Simulation summary

HSE06 run on chalcopyrite CdSiP2, Pb_Cd, 1 in every 10 substituted finished: calculated width of the largest electronic gap close to EF = 0.815 eV, calculated gap between the highest occupied and lowest unoccupied levels = 0.796 eV; vs measured: undoped CdSiP2 (chalcopyrite, I-42d): band gap = 2.1 eV (300 K)
r2SCAN run on monoclinic hafnium selenide (Hf2Se3) (P2_1/m), (010) face, 5.5 Å thick film finished: WF = 4.32 eV
rVV10 run on TaWSe2Te2 (P3m1), neutral Te vacancy (site 3 of 4), 36-atom cell finished: DOS within ~0.4 eV of EF = 0.455 states/eV per atom
SG4 run on tetragonal Cs2CuBrCl6 (I4/mmm), (100) face, 15.0 Å thick film finished: electron affinity χ = 5.82 eV
HSE06 run on TaWMo3 (I4mm) finished: formation energy from the elements = -0.14 eV per atom
r2SCAN run on tetragonal palladium indium antimonide (Pd6InSb) (P4/mmm) finished: DOS within ~0.4 eV of EF = 0.406 states/eV per atom
LDA run on monoclinic SnTeS4 (C2/m), two-dimensional crystal, N = 5 layers (remark: doubtful: the cell may not be fully relaxed) finished: electron affinity χ = 5.47 eV
EV93 run on monoclinic hafnium molybdenum oxide (Hf2MoO6) (C2/m) finished: largest on-site spin moment = 1.794 μ_B
LDA run on MoNi2Si3 (R3m), Re substituting for Mo, 1 in 4 finished: DOS within ~0.4 eV of EF = 0.496 states/eV per atom
PBEsol run on orthorhombic palladium nickel phosphide (PdNi2P) (Cmcm), (001) face, 9.7 Å thick film finished: WF = 4.32 eV
TM run on rhombohedral NiPSe3 (R-3), two-dimensional crystal, N = 2 layers (remark: not the ground state) finished: valence band maximum below the vacuum level = 4.98 eV
PBEsol run on monoclinic Zn7S5Te2 (Cm), neutral V_Zn (site 3 of 7), 28-atom supercell (remark: doubtful: it relaxed to a cell whose proportions differ from the given one's by over 8%) finished: calculated width of the largest electronic gap close to EF = 1.137 eV, calculated gap between the highest occupied and lowest unoccupied levels = 0.000 eV
MACE-MPA-0 (machine-learned potential) run on trigonal Sr5Ta2Sb2O15 (P3m1) (remark: doubtful: the cell and its end members may not have kept one structure) finished: mixing energy relative to Sr5Ta4O15 and Sr5Sb4O15 in the P-3m1 structure = -5.799 meV per atom
HSE06 run on FeCo3 (R-3m), (11-20) surface, 6.2 Å film (remark: doubtful: it includes the strain energy of another functional's geometry) finished: surface energy σ = 2.19 J/m^2
r2SCAN+SOC run on rhombohedral Ga3Al2N3P2 (R3m), (11-20) face, 5.1 Å thick film finished: valence band maximum below the vacuum level = 5.30 eV
HISS run on Y2IrNi3As4 (P-4m2), neutral As-on-Ni antisite (4-fold site), 30-atom cell finished: DOS within ~0.4 eV of EF = 0.300 states/eV per atom
PET-OMat-S (machine-learned potential) run on monoclinic HfTi3C2N2 (C2/m) finished: volume per atom = 10.5 Å3/atom
r2SCAN run on tetragonal Ga5PSb4 (I-4), neutral Ga_P, 40-atom supercell, elemental reference states (remark: doubtful) finished: formation energy = 1.67 eV
WC run on tetragonal LaYBC2 (I4mm), (100) face, 11.2 Å thick film finished: DOS within ~0.2 eV of EF = 0.488 states/eV per atom
RS-DDH run on Cs2LuAgCl6 (Fm-3m), neutral Ag vacancy, 40-atom cell (remark: doubtful: the k-mesh, or the interpolation on it, may be too coarse) finished: calculated width of the largest electronic gap close to EF = 5.500 eV
r2SCAN run on V2MoCr (Fm-3m), Nb substituting for Mo, 1 in 8 finished: cell length a = 5.974 Å, average distance from the dopant site to its 8 nearest neighbors = 2.624 Å, volume change per atom = 0.575 %
PBEsol run on Ag3Cu (P-6m2), (11-20) surface, 4.2 Å film (remark: doubtful) finished: WF = 4.44 eV
PBEsol run on D019 MoIr3, Lu_Mo, 1 in every 6 substituted finished: DOS within ~0.4 eV of EF = 0.539 states/eV per atom
r2SCAN run on orthorhombic strontium calcium gold silicide (SrCaAuSi3) (Fmmm) finished: DOS within ~0.4 eV of EF = 0.192 states/eV per atom